DFT results

## ligand dissociation step AlH(Me-amd)(ad) → AlH(ad) + Me-amd(ad) on rhodium (111), Me-amd: N,N'-dimethylacetamidinate
harmonic transition-state theory on RPBE//rev-vdW-DF2 results
remark: DFT didn't follow the whole path
log10 of the forward rate constant in s⁻¹ (200 °C): -6.4
log10 of the forward rate constant in s⁻¹ (300 °C): -3.4
log10 of the forward rate constant in s⁻¹ (400 °C): -1.3
log10 of the backward rate constant in s⁻¹ (300 °C, per site at unit coverages): 9.7

## bond scission of adsorbed CH3C(CH)NCCH3 that gives CH3C(CH)N* and CH3C* on the Si-terminated (111) surface of CoSi2
harmonic transition-state theory on optB88-vdW//rev-vdW-DF2 results
remark: the same calculation in rev-vdW-DF2 missed its lab check on barriers
log10 of the forward rate constant in s⁻¹ (200 °C): 4.6
log10 of the forward rate constant in s⁻¹ (300 °C): 6.2
log10 of the forward rate constant in s⁻¹ (400 °C): 7.3
log10 of the backward rate constant in s⁻¹ (300 °C, per site at unit coverages): 6.8